Calculated properties

At the hybrid DFT (HSE06) level, Ti3SnO8 (space group P2) shows a volume of 10.5 Å³ per atom.
At the r2SCAN+rVV10 level, Na2SrGeSe4 (space group I-42m) shows a volume of 27.0 Å³ per atom.
According to hybrid DFT (HSE06), Sc3SbO7 (space group P21) has a volume of 11.5 Å³ per atom.
At the hybrid DFT (HSE06) level, Cd3Te2S (space group P3m1) shows a volume of 31.9 Å³ per atom.